We ran r2SCAN on ZnSiAsP in I2₁2₁2₁ and found that its vibrational frequency with the highest IR intensity is 450 cm^-1, its intensity of the strongest infrared line is 253 km/mol, its infrared intensity sum is 1072 km/mol and its highest polar LO phonon frequency is 480 cm^-1.
When Al₂LiNaTe₄ in I4̄ is calculated with r2SCAN+rVV10, the one-dimensional r.m.s. amplitude of vibration of sodium atoms at 0 K is 0.081 angstrom, the one-dimensional r.m.s. amplitude of vibration of lithium atoms at 0 K is 0.106 angstrom, the one-dimensional r.m.s. amplitude of vibration of aluminum atoms at 0 K is 0.056 angstrom and the one-dimensional r.m.s. amplitude of vibration of tellurium atoms at 0 K is 0.047 angstrom.
When CsCl-type MgPr is calculated with r2SCAN, the Tc for a Coulomb pseudopotential of 0.10 with 4f moments neglected is 1.7 K and the Tc for a Coulomb pseudopotential of 0.16 with 4f moments neglected is 0.63 K.
We ran r2SCAN on Heusler CrRu₂Ge (T = 300 K) and found that its ω at 50% κ_ph accumulation is 144 cm^-1 and its ω at 90% κ_ph accumulation is 214 cm^-1.